DFT results

Calculations on GB self-diffusion in hcp Ru (along the (112̄1)[11̄00] symmetric tilt GB) with r²SCAN (remark: this method missed its lab check) yield an Evf of Ru of 1.93 eV and an E^f_SIA (Ru) of 6.22 eV. With r²SCAN, we obtain for Ru self-diffusion along the coincidence interface of Ru(0001) with Si-terminated 3C-SiC(111) (4:3 coincidence cell, rotation angle 30°, SiC strained by 1.4% and 1.4%) (remark: this method missed its lab check; an idealized interface) an Evf of Ru of 1.96 eV and an E^f_SIA (Ru) of 3.30 eV.